{"formula": "5-fold site of α-AlF3(01-12)", "case": "reaction Al* + F* + NH3(g) → Al(NH2)* + HF(g) at a top Al atom (originally bonded to 5 F), lateral cell area of 1.92 nm²", "xc": "RPBE//r2SCAN+rVV10", "remark": "not checked against measurements", "reaction energy of the ligand's uptake [eV]": 0.59}
{"formula": "amorphous HfO2 surface with an F coverage of 6.7 nm⁻²", "case": "reaction Hf* + F* + Hhfac(g) → Hf(hfac)* + HF(g) at a top Hf atom (originally bonded to 5 F and 1 O), lateral cell area of 1.19 nm²", "xc": "r2SCAN+rVV10", "remark": "not checked against measurements; a state may be metastable; one patch of a glass that a learned potential made; the surface is metastable, as it has a lower form", "reaction energy of the ligand's uptake [eV]": -0.56}
{"formula": "(100) surface of β-ZrF4", "case": "reaction Zr(CH3)2* + F* + Al(CH3)3(g) → Zr(CH3)3* + AlF(CH3)2(g) at a top Zr atom (originally bonded to 6 F), lateral cell area of 1.54 nm²", "xc": "HSE06-D3(BJ)//r2SCAN+rVV10", "remark": "not checked against measurements", "reaction energy of the ligand's uptake [eV]": 0.93}
{"formula": "fluorinated α-phase Al2O3(0001) with 10.2 F per square nanometre", "case": "reaction AlBr2* + F* + HBr(g) → AlBr3* + HF(g) at a top Al atom (originally bonded to 3 F and 3 O), reconstructed surface, 1.37 nm² cell", "xc": "HSE06-D3(BJ)//r2SCAN+rVV10", "remark": "not checked against measurements; a state may be metastable; the starting site has a lower form; the surface has many rebuilt forms, and lower ones may exist", "reaction energy of the ligand's uptake [eV]": 0.23}
{"formula": "β-ZrF4(100) with one added ZrF4 unit", "case": "reaction Zr(NMe2)* + F* + Ga(NMe2)3(g) → Zr(NMe2)2* + GaF(NMe2)2(g) at the added Zr atom (originally bonded to 6 F), 1.54 nm² cell", "xc": "ωB97M-V//r2SCAN+rVV10", "remark": "not checked against measurements; a state may be metastable", "reaction energy of the ligand's uptake [eV]": 0.34}
{"formula": "HfF4 (100) surface", "case": "reaction Hf* + F* + H(Me2amd)(g) → Hf(Me2amd)* + HF(g) (Me2amd = N,N'-dimethylacetamidinate) at a top Hf atom (originally bonded to 6 F), lateral cell area of 1.52 nm²", "xc": "r2SCAN+rVV10", "remark": "not checked against measurements", "reaction energy of the ligand's uptake [eV]": -0.48}
{"formula": "F-terminated β-Ga2O3(010) (11.6 F/nm²)", "case": "reaction Ga* + F* + Al(CH3)3(g) → Ga(CH3)* + AlF(CH3)2(g) at a top Ga atom (originally bonded to 3 F and 2 O), lateral cell area of 1.37 nm²", "xc": "rev-vdW-DF2//r2SCAN+rVV10", "remark": "not checked against measurements; the surface is metastable, as it has a lower form", "reaction energy of the ligand's uptake [eV]": -1.34}